| Formula | System | Functional | Remark | Harm. freq. [cm-1] |
|---|---|---|---|---|
| α-quartz SiO₂ | complex formed by C incorporated on the O sublattice and Hf incorporated on the Si sublattice, charge +1, C1 symmetry, local vibrational mode: the only one, mainly a stretch of O-C | RPBE at r2SCAN's lattice | its lab check passed, but had no case like this | 1284 |